When Re on Al's site in α-Al2O3 (R-3c) (net spin 1 μB at charge -3 and 0 μB at charge -4) is calculated with r²SCAN (remark: one charge is never the lowest (negative U); an unsure charge correction; such values missed their lab check), the photoluminescence linewidth at 0 K for recombination of a valence-band hole with the defect in charge state -4 is 0.53 eV.

We ran HISS on a Cr dopant on a Ti site in rutile (TiO₂) (net magnetization 1 μB (q = +1), 2 μB (q = 0)) (remark: depends on the cell's size; such values missed their lab check) and found that its PL band width W(0 K) for electron capture by the +1 state is 0.60 eV.

When a Ge dopant on a Ga site adjacent to a Ga monovacancy in wurtzite GaN (P6₃mc, #186) (net magnetization 3 μB (q = +1), 2 μB (q = 0)) is calculated with r²SCAN (remark: the spin is unsure; such values missed their lab check), the PL band width W(0 K) for electron capture by the +1 state is 0.31 eV.

We ran HSE06 on a Mo dopant on an Al site in wurtzite AlN (P6₃mc, #186) (net magnetization 0 μB (q = +3), 1 μB (q = +2)) (remark: such values missed their lab check) and found that its PL band width W(0 K) for electron capture by the +3 state is 0.56 eV.